Computed values

Within LAK + Boltzmann transport with a constant relaxation time, InHg [R-3m] (r2SCAN lattice parameters and atomic positions) (remark: the same calculation in r2SCAN missed its lab check on Hall coefficients for a constant mean free path) is found to have an ordinary R<sub>H</sub> (B ∥ a, B → 0, 295 K) of -0.436 ×10⁻¹⁰ m³/C, an ordinary Hall coefficient R<sub>0</sub> in the low-field limit (T = 295 K, H ∥ c, negative for electrons) of -0.386 ×10⁻¹⁰ m³/C and an ordinary Hall coefficient R<sub>0</sub> in the weak-field limit at 295 K, averaged over directions (negative for electron-like carriers) of -0.419 ×10⁻¹⁰ m³/C.
Within ωB97X-D3(BJ), the reactant complex of the gas-phase addition MoO2I2 + CH3OH → MoO(CH3O)(OH)I2 (singlet) is found to have a r_H–O (bond cleaved in the reaction) of 0.97 Å, a MBO(H–O) for the bond broken during the reaction of 0.94, a distance between the Mo and O atoms that become bonded in the reaction of 2.40 Å, a bond order (Mayer) of the Mo–O bond formed on going from reactants to products of 0.25, a distance between the H and O atoms that become bonded in the reaction of 3.25 Å and a bond order (Mayer) of the H–O bond formed on going from reactants to products of 0.00.